DFT results

With HSE06, we obtain for Nb3MoN2 (P3m1, No. 156) a density of states within about 0.2 eV of the Fermi energy of 0.407 states/eV per atom, a Hill shear modulus of 115.4 GPa, an E_VRH of 302.7 GPa, an elastic tensor component C11 of 444.5 GPa, an elastic tensor component C12 of 130.0 GPa and an elastic tensor component C13 of 205.2 GPa.
With PET-MAD-S 1.6 (machine-learned potential), we obtain for TiTaCo (Fmmm, No. 69) (+3% biaxial strain in the (010) plane) an energy relative to the unstrained structure of 15.59 meV atom⁻¹ and an average in-plane stress (tensile positive) of 5.577 GPa.
With r2SCAN, we obtain for CB4Cl6O (R3m, No. 160) (+4.5% shear strain between [0001] and [11-20]) a computed band gap E_g of 4.6 eV.
Calculations on ordered Ba0.5Sr0.5ZrO3 (Imm2, No. 44) with r2SCAN yield a CBM effective mass of 0.66 m_e.
With r2SCAN, we obtain for Pt5CuP (P4/mmm) (-2.4% uniaxial strain along [100]) a density of states within about 0.2 eV of the Fermi energy of 0.708 states/eV per atom, an energy relative to the unstrained structure of 3.567 meV atom⁻¹ and a uniaxial stress σ (positive in tension) of -3.223 GPa.
With rVV10, we obtain for PdIrNi2Ge2 (P-6m2, No. 187) a density of states within about 0.2 eV of the Fermi energy of 0.661 states/eV per atom.
With SCAN, we obtain for Cd3SbBr3 (Pm-3m, No. 221) (-3.6% biaxial strain in the (111) plane) a volume per atom of 27 Å^3/atom.
Calculations on ordered Sr3As1.5P0.5 (Cm, No. 8) with PBEsol yield a m_h* (harmonic average over directions) of 0.283 m_e.
With PET-OMAD-S (machine-learned potential), we obtain for SrRu2GeAs (Fmm2, No. 42) (Fmm2 order) a volume per atom of 19 Å^3/atom.
With rVV10, we obtain for C4H6N4O3Se2 (P-1, No. 2) (-0.8% biaxial strain in the (100) plane) a volume per atom of 11 Å^3/atom.
With HSE06+D3, we obtain for C7H9NO2S (P1, No. 1) (at 2 GPa) a CBM effective mass of 1.79 m_e.
Calculations on MnPd5Si (P4/mmm) with MACE-MPA-0 (machine-learned potential) yield a ΔH_f of -0.5 eV atom⁻¹.